The (100) facet of tetragonal Rh2Ti2La (I4/mmm) (6.4 Å film) was studied in AM05, where its work function Φ equals 3.0 eV. The (100) surface of SrNiGa3 (I4mm) (10.7 Å film) was studied in DFT-LDA, where its work function Φ equals 3.9 eV.